Calculations on the surface reaction CH2CC(O)CCHCHC* + O* ⟶ CHCC(O)CCHCHC* + OH* on the Ir(111) slab with harmonic transition-state theory on optB88-vdW//rev-vdW-DF2 (remark: the same calculation in rev-vdW-DF2 missed its lab check on barriers; close to its periodic image, so may depend on the cell's size; a much lower path may exist) yield a log10 of the forward rate constant in s⁻¹ (200 °C, per site at unit coverages) of 0.3, a log10 of the forward rate constant in s⁻¹ (300 °C, per site at unit coverages) of 2.5, a log10 of the forward rate constant in s⁻¹ (400 °C, per site at unit coverages) of 4.1 and a log10 of the backward rate constant in s⁻¹ (300 °C, per site at unit coverages) of 3.6.